Computed values

Q: What does GFN1-xTB (tight binding) give for zinc-blende AlP [F-43m] (-4.5% uniaxial strain along [110])?
A: The atomic volume is 21.0 Å³/atom.

Q: What does GFN1-xTB (tight binding) give for tetragonal ordered InAs0.5P0.5 [P-4m2, No. 115] (uniaxial strain ε = -1% along [001])?
A: The atomic volume is 27.2 Å³/atom.

Task: estimate the r2SCAN+rVV10 result for rhombohedral ordered Ta0.75Nb0.25Co2 [R3m, No. 160].
Answer: magnetization M 1.04 μB per atom

Task: estimate the PBEsol result for MgHgAl4O8 [F-43m].
Answer: νH 0.328, polycrystalline longitudinal sound velocity 7.282 km/s, aggregate shear-wave velocity VS 3.686 km/s and Debye temperature ΘD from the average sound velocity 566.6 K

Q: What does PBEsol give for rhombohedral InB4N5 [R3m, No. 160]?
A: The atomic volume is 7.5 Å³/atom.

Q: What does PBE give for trigonal ZnHgSSe [P3m1, No. 156] (at 1.5 gigapascals) (remark: doubtful: the gap is so narrow that the bands may be inverted)?
A: The average electron effective mass is 0.04 m_e.

Q: What does PBE+D3 give for Ge3Si3N8 [Pm] (+2.4% biaxial strain in the (100) plane)?
A: The harmonic mean of the directional hole effective masses is 1.178 m_e.

Task: estimate the PBEsol result for vacancy-ordered double perovskite Cs2TeCl6 [Fm-3m] (-1% uniaxial strain along [110]).
Answer: D_calc 3.557 g/cm3, nearest-neighbor distance averaged over all atoms 2.792 Å, shortest Cs–neighbor distance in the first coordination shell 3.655 Å, longest Cs–neighbour distance in the first coordination sphere 3.696 Å and average transverse strain 0.243 %
Experiment gives unstrained Cs2TeCl6 (K2PtCl6 type, Fm-3m) a density of 3.501 g/cm³ (298 K, pycnometry in toluene).

Task: estimate the rSCAN result for TiSi3O8 [P-4m2] (on the lattice of GeSi3O8) (remark: doubtful).
Answer: average electron effective mass 3.55 m_e

Task: estimate the PBE+D3(BJ) result for orthorhombic WMo2ReS8 [Imm2, No. 44] (+0.8% isotropic strain within the (010) plane).
Answer: density of electronic states g(E) within roughly 0.4 eV on either side of the Fermi level 0.247 states/eV per atom, ΔE vs. the undeformed cell 1.433 meV atom⁻¹ and ⟨σ∥⟩ (tension positive) 1.778 GPa

Task: estimate the PBE+D3(BJ) result for cubic Sn2Cu [Fm-3m, No. 225].
Answer: lowest zone-centre optic mode frequency (negative when imaginary) 118.3 1/cm

Q: What does PBE give for BaCaF4 [R-3m] (+1.5% biaxial strain in the (11-20) plane)?
A: The average electron effective mass is 0.51 m_e.

Task: estimate the PBE result for InGaO3 [R-3] (-1.2% biaxial strain in the (0001) plane).
Answer: harmonic mean of the directional hole effective masses 1.530 m_e

Task: estimate the SevenNet-l3i5 (machine-learned potential) result for Hf4PdCd [C2/m] (-3% uniaxial strain along [010]).
Answer: atomic volume 20.7 Å³/atom

Q: What does PBE give for trigonal Ta3Ti2WN6 [P3, No. 143] ((0001)-plane biaxial strain: +2.4%, cell clamped out of plane)?
A: The nearest-neighbor distance averaged over all atoms is 2.084 Å, the shortest Ta–neighbor distance in the first coordination shell is 2.175 Å and the longest Ta–neighbour distance in the first coordination sphere is 2.201 Å.

Q: What does HSE06 give for monoclinic SnGe4Si [P2_1, No. 4]?
A: The computed band gap Eg is 0.55 eV.